When Al₅P₄As (space group I4̄) is calculated with DFT-r2SCAN, the hole mass (harmonic mean over directions) is 0.348 m_e.

We ran PBE+D3 on a 2D sheet of BiSbTe₃ (+0.75% biaxial strain in its plane) and found that its ionization energy is 4.44 eV.

We ran DFT-PBEsol on Cs₂Ba₂Cl₅Br (space group Cmmm) and found that its formation energy is -2.28 eV per atom.

When boron arsenide (space group F4̄3m) (on the lattice of BP) is calculated with DFT-r2SCAN, the mean distance to the nearest neighbour is 1.964 Å and the mean distance from the As site to its 4 nearest neighbours is 1.964 Å.